First-principles data

DFT-HSE06 gives a neutral N interstitial in Y5Rh2Pd (Fmmm) (32-atom cell, from the pure elements) (remark: doubtful: it includes the strain energy of another functional's geometry) a defect formation enthalpy ΔH_f of -2.7 eV.
DFT-HSE06 gives the H_i (q = 0) defect in tetragonal BiPd4Pt4 (I4/mmm) (pure-element reservoirs, 27-atom supercell) (remark: doubtful: it includes the strain energy of another functional's geometry) a defect formation enthalpy ΔH_f of 0.0 eV.
SevenNet-l3i5 (machine-learned potential) gives the v_S (q = 0) defect in tetragonal In2Ba3O4S2 (I4/mmm) (pure-element reservoirs, 33-atom supercell) a defect formation enthalpy ΔH_f of 2.2 eV.
SevenNet-l3i5 (machine-learned potential) predicts that the Pd_Sr (q = 0) defect in monoclinic Pd3SrP (C2/m) (pure-element reservoirs, 30-atom supercell) has a defect formation enthalpy ΔH_f of 3.3 eV.
MACE-MPA-0 (machine-learned potential) gives the Ti_Au (q = 0) defect (site 2 of 5) in monoclinic Au9Ti (C2/m) (in the gold-rich limit, using a cell of 30 atoms) a defect formation enthalpy ΔH_f of 0.2 eV.
DFT-r2SCAN predicts that a neutral P-on-Cu antisite in FrNa2Cu3P2 (R-3m) (32-atom cell, from the pure elements) has a defect formation enthalpy ΔH_f of 1.6 eV.
PET-OMat-S (machine-learned potential) gives the Sb_P (q = 0) defect in rhombohedral Al5PAs2Sb2 (R3m) (pure-element reservoirs, 70-atom supercell) a defect formation enthalpy ΔH_f of 0.6 eV.
PET-OMAD-S (machine-learned potential) predicts that the v_Ta (q = 0) defect (next to 1 Ti and 7 W) in orthorhombic W5Ta6Ti (Immm) (pure-element reservoirs, 24-atom supercell) has a defect formation enthalpy ΔH_f of 4.4 eV.
PET-MAD-S 1.6 (machine-learned potential) predicts that the Zr_Hf (q = 0) defect in rhombohedral MoZr2HfC4 (R3m) (pure-element reservoirs, 32-atom supercell) (remark: doubtful: the cells may differ in a second way, such as a distortion that only some of them made, so their differences needn't come from the stated change) has a defect formation enthalpy ΔH_f of 0.0 eV.
DFT-HSE06 gives the v_C (q = 0) defect (next to 1 Hf, 3 Nb and 2 W) in triclinic WNb4HfC4 (P-1) (pure-element reservoirs, 30-atom supercell) (remark: doubtful: it includes the strain energy of another functional's geometry) a defect formation enthalpy ΔH_f of 1.1 eV.
DFT-PBEsol gives the Sr_Zn (q = 0) defect in tetragonal Zn2Mg2Sr (I4/mmm) (pure-element reservoirs, 25-atom supercell) a defect formation enthalpy ΔH_f of 1.8 eV.
DFT-PBEsol gives the Sn_i (q = 0) defect in triclinic Sn2GeSi9 (P1) (pure-element reservoirs, 24-atom supercell) (remark: doubtful) a defect formation enthalpy ΔH_f of 2.8 eV.